Crystal; Symmetry; Case; Functional; Result
rock-salt SnSe; Fm-3m; (311) surface; DFT-PBE; surface energy σ 0.20 J m-2
HgAu2TeS; P31; -; r²SCAN+rVV10; formation energy -0.06 eV per atom
RbTiBr3; Cmcm; -; r²SCAN+rVV10; formation energy -1.66 eV per atom
Zr6Co16Ge7; Fm-3m; -; DFT-r2SCAN; "ρ 8.56 g/cc; energy relative to competing phases 36 meV/atom; cohesive energy per atom 5.12 eV per atom; density of states at the Fermi level 0.40 per eV per atom"